At the HSE06 level, a neutral missing Ca atom (V_Ca) (8-fold site) in calcium carbonate-IIIb [P1̄, #2] (supercell size: 40 atoms) shows a calculated largest spacing between adjacent energy levels near the Fermi level of 5.973 eV, a calculated HOMO-LUMO gap of 0.064 eV, a cell spin magnetic moment of 2 Bohr magnetons and a maximum local spin moment of 0.310 Bohr magnetons. At the TPSSh level, CdGeAsP [I2₁2₁2₁, #24] shows a strong-absorption onset (α = 10 μm⁻¹) of 2.062 eV, a reflectance at 589 nm of 41.07 %, a n at 589 nm of 4.488, an optical constant k at λ = 589 nm of 0.589, a n at 193 nm of 1.597 and an optical constant k at λ = 193 nm of 2.523. According to WC, InTeS₂ (101̄0) [R3̄m, #166] (6.5 Å thick layer) has a calculated electronic band gap of 0.0 eV. At the rVV10 level, Nb2CSSe [P3m1] shows a near-Fermi-level density of states (DOS, window half-width ≈ 0.2 eV) of 0.246 states/eV per atom. According to r2SCAN, neutral Co on the Ge site (Co_Ge) in spinel cobalt orthogermanate (supercell size: 28 atoms) has a cell spin magnetic moment of 29 Bohr magnetons and a maximum local spin moment of 2.806 Bohr magnetons. At the r2SCAN level, a neutral Zr vacancy in Zr2TiAu [P4/mmm] (32-atom cell) shows a mean outward NN displacement Δr around the defect of 0.017 Å and a maximum host-atom displacement Δr_max of 0.192 Å. According to r2SCAN+rVV10, the (010) surface of Fe2CoNi3 [Cmmm] (15.7 Å film) has a surface energy σ of 2.9 J/m^2. According to PBEsol+U, zinc diarsenide (0 0 1) [P4₃2₁2, #96] (9.7 Å thick layer) has an ionization potential (IP) of 4.8 eV.